the gas-phase dissociation AlMe2(OtBu) → AlMe2 + OtBu was studied in CCSD(T)//ωB97X-D3(BJ) (remark: not checked against measurements), where its bond dissociation energy at 0 K equals 5.19 eV.
Within ωB97M-V//ωB97X-D3(BJ), the gas-phase dissociation NbCl4(NHtBu) → NbCl4 + NHtBu (remark: not checked against measurements) is found to have a bond dissociation energy at 0 K of 2.55 eV.
Within ωB97M-V//ωB97X-D3(BJ), the gas-phase dissociation W(CO)4(NCMe) → W(CO)4 + MeCN (NCMe: acetonitrile) (remark: not checked against measurements) is found to have a bond dissociation energy at 0 K of 1.66 eV.
the gas-phase dissociation Pt(MeCp)HMe2 → Pt(MeCp)Me2 + H was studied in ωB97M-V//ωB97X-D3(BJ) (remark: not checked against measurements), where its bond dissociation energy at 0 K equals 2.85 eV.
Within PBE0-D3(BJ)//ωB97X-D3(BJ), the isolated-molecule dissociation AsCl$_{2}$(hmds) → AsCl$_{2}$ + hmds (hmds: bis(trimethylsilyl)amido) (remark: not checked against measurements) is found to have a bond dissociation energy at 0 K of 3.12 eV.
the gas-phase dissociation RhCp(CO)(NCMe) → RhCp(NCMe) + CO (NCMe: acetonitrile) was studied in B2GP-PLYP-D3(BJ)//ωB97X-D3(BJ) (remark: not checked against measurements), where its bond dissociation energy at 0 K equals 1.85 eV.
the gas-phase dissociation SnCl2(OiPr) → SnCl2 + OiPr was studied in CCSD(T)//ωB97X-D3(BJ) (remark: not checked against measurements), where its bond dissociation energy at 0 K equals 1.49 eV.
Within CCSD(T)//ωB97X-D3(BJ), the gas-phase dissociation ZrCl3(NMe2) → ZrCl2(NMe2) + Cl (remark: not checked against measurements) is found to have a bond dissociation energy at 0 K of 5.00 eV.
the gas-phase dissociation YCp2(SH) → YCp(SH) + Cp was studied in PBE0-D3(BJ)//ωB97X-D3(BJ) (remark: not checked against measurements), where its bond dissociation energy at 0 K equals 4.54 eV.
the gas-phase dissociation MgCp(tBu) → MgCp + tBu was studied in ωB97M-V//ωB97X-D3(BJ) (remark: not checked against measurements), where its bond dissociation energy at 0 K equals 2.19 eV.
Within CCSD(T)//ωB97X-D3(BJ), the gas-phase dissociation SeMe(OtBu) → Se(OtBu) + CH3 (remark: not checked against measurements) is found to have a bond dissociation energy at 0 K of 2.51 eV.
Within PBE0-D3(BJ)//ωB97X-D3(BJ), the gas-phase dissociation PdCl2(tmeda) → PdCl2 + tmeda (tmeda: tetramethylethylenediamine) (remark: not checked against measurements) is found to have a bond dissociation energy at 0 K of 3.05 eV.
Within B2GP-PLYP-D3(BJ)//ωB97X-D3(BJ), the gas-phase dissociation Y(NH2)(OiPr)2 → Y(OiPr)2 + NH2 (remark: not checked against measurements) is found to have a bond dissociation energy at 0 K of 3.97 eV.
the gas-phase dissociation SbCl3(OMe2) → SbCl3 + Me2O was studied in PBE0-D3(BJ)//ωB97X-D3(BJ) (remark: not checked against measurements), where its bond dissociation energy at 0 K equals 0.38 eV.
the gas-phase dissociation InMe2(OAc) → InMe2 + OAc was studied in CCSD(T)//ωB97X-D3(BJ) (remark: not checked against measurements), where its bond dissociation energy at 0 K equals 4.71 eV.
Within B2GP-PLYP-D3(BJ)//ωB97X-D3(BJ), the gas-phase dissociation Ru(NH2)(hfac)(CO)2 → Ru(NH2)(CO)2 + hfac (hfac: hexafluoroacetylacetonato) (remark: not checked against measurements) is found to have a bond dissociation energy at 0 K of 3.85 eV.
Within PBE0-D3(BJ)//ωB97X-D3(BJ), the gas-phase dissociation Te(NH2)(NHtBu) → Te(NH2) + NHtBu (remark: not checked against measurements) is found to have a bond dissociation energy at 0 K of 2.07 eV.
Within ωB97M-V//ωB97X-D3(BJ), the gas-phase dissociation YCp2Br → YCpBr + Cp (remark: not checked against measurements) is found to have a bond dissociation energy at 0 K of 4.60 eV.
Within B2GP-PLYP-D3(BJ)//ωB97X-D3(BJ), the gas-phase dissociation Ti(OMe)4(NHMe2) → Ti(OMe)3(NHMe2) + OCH3 (remark: not checked against measurements) is found to have a bond dissociation energy at 0 K of 4.03 eV.
Within CCSD(T)//ωB97X-D3(BJ), the gas-phase dissociation GeH(NMe2)2 → Ge(NMe2)2 + H (remark: not checked against measurements) is found to have a bond dissociation energy at 0 K of 1.28 eV.
Within PBE0-D3(BJ)//ωB97X-D3(BJ), the gas-phase dissociation Cu(dmae)2 → Cu(dmae) + dmae (dmae: 2-dimethylaminoethoxo) (remark: not checked against measurements) is found to have a bond dissociation energy at 0 K of 3.59 eV.
the gas-phase reaction WCl$_{5}$(C5H5N) → WCl$_{5}$ + C5H5N (py: pyridine) was studied in PBE0-D3(BJ)//ωB97X-D3(BJ) (remark: not checked against measurements), where its bond dissociation energy at 0 K equals 1.30 eV.
the gas-phase dissociation WCp(CO) → W(CO) + Cp was studied in CCSD(T)//ωB97X-D3(BJ) (remark: not checked against measurements; a ground state's spin is unsure), where its bond dissociation energy at 0 K equals 4.62 eV.
the gas-phase dissociation Sc(SMe)3 → Sc(SMe)2 + SMe was studied in B2GP-PLYP-D3(BJ)//ωB97X-D3(BJ) (remark: not checked against measurements), where its bond dissociation energy at 0 K equals 3.92 eV.